First-principles data

formula  space group  case  method  remark  result
SiC  P63mc  Pb on Si's site at the double Shockley stacking fault (6,2) on (0001), 4H polytype, Zhdanov numbers counted towards the Si face, charge 0  HSE06 on r²SCAN geometries (VASP)  not checked against measurements  E_seg (site nearest the SF plane vs. bulk h site, negative = bound) 0.043 eV; E_seg (lowest-energy site near the SF vs. bulk h site, negative = bound) 0.042 eV
AlRu  Pm-3m, #221  Al-site W at the (110) generalized stacking fault, at the energy maximum along the [001] slip path,  RPBE on r²SCAN geometries  not checked against measurements; the reference site may not be converged; the straight path's top, though a path that relaxes sideways is lower  segregation energy at the site closest to the fault plane (negative = bound) 0.839 eV; minimum segregation energy among sites near the fault, negative if attractive 0.019 eV
GaN  P63mc  Sb on N's site at the extrinsic stacking fault on (0001), charge 0  r²SCAN  not checked against measurements  segregation energy at the site closest to the fault plane (negative = bound) -0.109 eV; minimum segregation energy among sites near the fault, negative if attractive -0.139 eV; change in fault energy per 1% of sites, estimated for a dilute random solid solution -4.7 mJ/m²
GaP  F-43m, #216  Mg substituting for Ga at an intrinsic stacking fault (ISF) on (111), charge state -1  HSE06 on r²SCAN geometries (VASP)  not checked against measurements; uncertain by about 0.005 eV from the potential step across the fault  dopant segregation energy at the site closest to the fault plane, taken from the side of the polar fault with the lower dopant energy, negative values meaning segregation is favored -0.048 eV
Ru  P6₃/mmc, #194  Pd substituting for Ru at the unstable stacking fault for 1/3[-12-10] slip on (10-10)  PBEsol on r²SCAN geometries  not checked against measurements; the reference site may not be converged  segregation energy at the site closest to the fault plane (negative = bound) -0.323 eV
Cu  Fm-3m  Be on Cu's site at the extrinsic stacking fault on (111)  r²SCAN  not checked against measurements  segregation energy at the site closest to the fault plane (negative = bound) -0.012 eV; minimum segregation energy among sites near the fault, negative if attractive -0.036 eV
Al in place of one Rh atom 4.0 Å below the Rh(110) surface  -  -  rev-vdW-DF2  this method missed its lab check on pure metals; reference state: run without spin, though it may be magnetic  segregation energy relative to the equivalent site 5.2 Å below the surface (negative if this site is favored) -0.05 eV
InP  F-43m, #216  Cu in an interstitial site at the coherent twin boundary with (111) twin plane, rotational twin, defect charge q = +1  r²SCAN (VASP)  not checked against measurements; uncertain by about 0.005 eV from the potential step across the fault  minimum segregation energy over sites in the planar fault, for the side of the polar fault on which the defect has the lower energy, negative if bound to the fault -0.009 eV
GaAs  F-43m, #216  S solute atom at an As lattice site, coherent TB on (111),, rotational twin, defect charge q = +1  PBEsol on rescaled r²SCAN geometries (VASP)  not checked against measurements; uncertain by about 0.005 eV from the potential step across the fault  dopant segregation energy at the site closest to the fault plane, taken from the side of the polar fault with the lower dopant energy, negative values meaning segregation is favored -0.022 eV
Mo  Im-3m, #229  Be substituting for Mo at the unstable stacking fault for 1/2[1-11] slip on (110)  RPBE on r²SCAN geometries  not checked against measurements  segregation energy at the site closest to the fault plane (negative = bound) -0.501 eV
Pt  Fm-3m, #225  interstitial fluorine at an intrinsic stacking fault on the (111) plane  RPBE on r²SCAN geometries  not checked against measurements  minimum segregation energy over the fault sites (E_seg < 0 when bound) -0.948 eV
GaSb  F-43m, #216  Na in an interstitial site at the coherent twin boundary with (111) twin plane, rotational twin, defect charge q = +1  r²SCAN  not checked against measurements  minimum segregation energy over sites in the planar fault, for the side of the polar fault on which the defect has the lower energy, negative if bound to the fault -0.234 eV
single I-for-W substitution 3.1 Å under the terminating Si plane of tetragonal WSi₂(112)  -  -  RPBE on rescaled rev-vdW-DF2 geometries  the same calculation in rev-vdW-DF2 missed its lab check on pure metals; metastable, as a structure with a displaced host atom lies over 1 eV lower; reference state: metastable, as a structure with a displaced host atom lies lower  segregation energy relative to the equivalent site 5.1 Å below the surface (negative if this site is favored) -1.20 eV
Ge  P63/mmc  B on Ge's site at the I3 (T2) stacking fault on (0001), charge -1  PBEsol on rescaled r²SCAN geometries (VASP)  not checked against measurements  segregation energy at the site closest to the fault plane (negative = bound) -0.007 eV; minimum segregation energy among sites near the fault, negative if attractive -0.057 eV
AlRh  Pm-3m, #221  Ta_Al at the (110) APB, fault vector 1/2[1-11], slid laterally off the ideal configuration  r²SCAN  not checked against measurements  segregation energy at the site closest to the fault plane (negative = bound) -0.987 eV
Al  Fm-3m, #225  Cu solute atom at an Al lattice site, coherent TB on (111),  PBEsol on rescaled r²SCAN geometries (VASP)  not checked against measurements  segregation energy at the site closest to the fault plane (negative = bound) 0.023 eV; minimum segregation energy among sites near the fault, negative if attractive -0.014 eV
Cu_Si defect 2.1 Å beneath the Sc-terminated (010) surface of ScSi  -  axes c < a < b  rev-vdW-DF2  this method missed its lab check on pure metals; run without spin, though it may be magnetic; reference state: run without spin, though it may be magnetic  segregation energy relative to the equivalent site 5.4 Å below the surface (negative if this site is favored) -0.20 eV
AlAs  F-43m  Tl on Al's site at the antiphase boundary on (110), after sliding sideways from the ideal structure, charge 0  PBEsol on r²SCAN geometries  not checked against measurements; the reference site may not be converged  segregation energy at the site closest to the fault plane (negative = bound) -0.559 eV
Si  Fd-3m, #227  Cr in an interstitial site at the coherent twin boundary with (111) twin plane, charge state +1  HSE06 on r²SCAN geometries  not checked against measurements  minimum segregation energy over the fault sites (E_seg < 0 when bound) -0.010 eV
AlN  P63mc  Zn on Al's site at the I2 stacking fault on (0001), charge -1  PBEsol on r²SCAN geometries  not checked against measurements  dopant segregation energy at the site closest to the fault plane, taken from the side of the polar fault with the lower dopant energy, negative values meaning segregation is favored 0.148 eV; dopant segregation energy at the most favorable site near the fault, taken from the side of the polar fault with the lower dopant energy, negative values meaning segregation is favored -0.018 eV
Mo in place of one Ti atom 2.2 Å below the Ti(0001) surface  -  -  RPBE on rescaled rev-vdW-DF2 geometries  the same calculation in rev-vdW-DF2 missed its lab check on pure metals; magnetic, but relaxed without spin; reference state: run without spin, though it may be magnetic  segregation energy relative to the equivalent site 4.5 Å below the surface (negative if this site is favored) -0.06 eV
Os  P6₃/mmc, #194  Mo replacing Os at the I_2 fault, (0001) plane,  r²SCAN  not checked against measurements; the reference site may not be converged  segregation energy at the site closest to the fault plane (negative = bound) -0.027 eV
Ta  Im-3m, #229  Pb solute atom at an Ta lattice site, coherent TB on (112),, laterally displaced from the ideal structure  PBEsol on r²SCAN geometries  not checked against measurements; the reference site may not be converged  segregation energy at the site closest to the fault plane (negative = bound) -0.057 eV
Au  Fm-3m, #225  Sb solute atom at an Au lattice site, coherent TB on (111),  PBEsol on rescaled r²SCAN geometries (VASP)  not checked against measurements  segregation energy at the site closest to the fault plane (negative = bound) -0.071 eV